Within transition-state theory on rev-vdW-DF2//r2SCAN+rVV10, tricarbonyl(trimethylenemethane)ruthenium adsorbed on a full inhibitor layer of 1,2,4-triazole (bound by triazole → C2H3N3*; 3.8 per nm²), less one molecule per cell, on clean Ru(0001) (1.57 nm² cell, gas at 10 Pa) (remark: not checked against measurements; it binds more strongly between the inhibitors; with estimated vibrations) is found to have a log10 of the equilibrium fractional coverage by the intact molecule at 250 °C, ignoring reactions of -8.1. MoO2Cl2 adsorbed on a full inhibitor layer of butylphosphonic acid (bound by BuPO3H2 + H* → PC4H10O3* + H2; 5.1 per nm²) on Si(100)-(2×1) with two H per dimer, one on each dimer atom (1.18 nm² cell, gas at 10 Pa) was studied in transition-state theory on HSE06-D3(BJ)//r2SCAN+rVV10 (remark: not checked against measurements; with estimated vibrations), where its log10 of the equilibrium fractional coverage by the intact molecule at 400 °C, ignoring reactions equals -9.6. Bis(ethylcyclopentadienyl)ruthenium adsorbed on a full inhibitor layer of 3-hexyne (bound by hexyne → C6H9* + ½ H2; 2.7 per nm²) on clean Cu(111) (1.48 nm² cell, gas at 10 Pa) was studied in transition-state theory on optB88-vdW//r2SCAN+rVV10 (remark: not checked against measurements; with estimated vibrations), where its log10 of the equilibrium fractional coverage by the intact molecule at 250 °C, ignoring reactions equals -7.5. Within transition-state theory on HSE06-D3(BJ)//r2SCAN+rVV10, bis(cyclopentadienyl)dihydridomolybdenum adsorbed on a full inhibitor layer of acetic acid (bound by AcOH + OH* → C2H3O2* + H2O; 5.4 per nm²) on OH-terminated amorphous Al2O3 (7.2 OH nm⁻²) (1.11 nm² cell, gas at 10 Pa) (remark: not checked against measurements; one patch of a glass that a learned potential made; the reference layer relaxed to a lower form; the slab has a lower form; with estimated vibrations) is found to have a log10 of the equilibrium fractional coverage by the intact molecule at 250 °C, ignoring reactions of -7.7. Within transition-state theory on optB88-vdW//r2SCAN+rVV10, tricarbonyl(cycloheptatriene)molybdenum adsorbed on a full inhibitor layer of (dimethylamino)trimethylsilane (bound by SiMe3(NMe2) → SiC5H14N* + ½ H2; 2.0 per nm²), less one molecule per cell, on clean W(110) (1.48 nm² cell, gas at 10 Pa) (remark: not checked against measurements; the adsorbed molecule has taken so much charge that it has all but reacted; with estimated vibrations) is found to have a log10 of the equilibrium fractional coverage by the intact molecule at 250 °C, ignoring reactions of 0.0. H2 adsorbed on β-Si3N4(0001) with 6.0 OH and 6.0 NH per nm², carrying the product of O-H* + MoCl5 → O-MoCl4* + HCl (1.50 nm² cell, gas at 10 Pa) was studied in transition-state theory on HSE06-D3(BJ)//r2SCAN+rVV10 (remark: not checked against measurements; the precursor's own reaction is doubtful; the slab has a lower form), where its log10 of the equilibrium fractional coverage by the intact molecule at 250 °C, ignoring reactions equals -6.8. Within transition-state theory on ωB97M-V//r2SCAN+rVV10, (cyclopentadienyl)trimethoxohafnium adsorbed on a full inhibitor layer of acetic acid (bound by AcOH + OH* → C2H3O2* + H2O; 3.4 per nm²), less one molecule per cell, on OH-terminated amorphous SiO2 (4.1 OH nm⁻²) (1.45 nm² cell, gas at 10 Pa) (remark: not checked against measurements; one patch of a glass that a learned potential made; the slab has a lower form; with estimated vibrations) is found to have a log10 of the equilibrium fractional coverage by the intact molecule at 250 °C, ignoring reactions of -5.8. HfCl4 adsorbed on unpassivated a-HfO2 slab without adsorbates (1.19 nm² cell, gas at 10 Pa) was studied in transition-state theory on HSE06-D3(BJ)//r2SCAN+rVV10 (remark: not checked against measurements; one patch of a glass that a learned potential made; the adsorbed molecule has a nearly broken bond), where its log10 of the equilibrium fractional coverage by the intact molecule at 250 °C, ignoring reactions equals 0.0. Within transition-state theory on optB88-vdW//r2SCAN+rVV10, HfCl4 adsorbed on a full inhibitor layer of aniline (bound by aniline + OH* → C6H6N* + H2O; 4.3 per nm²) on OH-terminated amorphous InGaZnO4 (6.9 OH nm⁻²) (1.16 nm² cell, gas at 10 Pa) (remark: not checked against measurements; one patch of a glass that a learned potential made; the slab has a lower form; with estimated vibrations) is found to have a log10 of the equilibrium fractional coverage by the intact molecule at 250 °C, ignoring reactions of -7.0. Tricarbonyl(trimethylenemethane)ruthenium adsorbed on a full inhibitor layer of ethanol (bound by EtOH + OH* → C2H5O* + H2O; 5.6 per nm²), less one molecule per cell, on Cu2O(100) with 5.6 bridging OH/nm² (model of native copper oxide) (1.43 nm² cell, gas at 10 Pa) was studied in transition-state theory on r2SCAN+rVV10 (remark: not checked against measurements; with estimated vibrations), where its log10 of the equilibrium fractional coverage by the intact molecule at 250 °C, ignoring reactions equals -8.3. Within transition-state theory on optB88-vdW//r2SCAN+rVV10, MoOCl4 adsorbed on a full inhibitor layer of trimethoxy(propyl)silane (bound by Si(nPr)(OMe)3 → SiC5H13O2* + CH2O* + ½ H2; 2.0 per nm²) on clean Mo(110) (1.54 nm² cell, gas at 10 Pa) (remark: not checked against measurements; with estimated vibrations) is found to have a log10 of the equilibrium fractional coverage by the intact molecule at 400 °C, ignoring reactions of 0.0. Phenylphosphonic acid adsorbed on pristine TiN(100) (1.16 nm² cell, gas at 10 Pa) was studied in transition-state theory on r2SCAN+rVV10 (remark: not checked against measurements), where its log10 of the equilibrium fractional coverage by the intact molecule at 250 °C, ignoring reactions equals 0.0. Si2H6 adsorbed on amorphous Si2N2O surface terminated with 1.7 NH2, 3.4 OH and 3.4 NH groups per nm² (1.18 nm² cell, gas at 10 Pa) was studied in transition-state theory on r2SCAN+rVV10 (remark: not checked against measurements; one patch of a glass that a learned potential made; the slab has a lower form), where its log10 of the equilibrium fractional coverage by the intact molecule at 250 °C, ignoring reactions equals -7.8. MoCl5 adsorbed on a full inhibitor layer of acetic acid (bound by AcOH + OH* → C2H3O2* + H2O; 4.5 per nm²), less one molecule per cell, on hydroxylated monoclinic ZrO2(-111), with 4.5 bridging OH per nm² (1.33 nm² cell, gas at 10 Pa) was studied in transition-state theory on optB88-vdW//r2SCAN+rVV10 (remark: not checked against measurements; with estimated vibrations), where its log10 of the equilibrium fractional coverage by the intact molecule at 400 °C, ignoring reactions equals -6.2.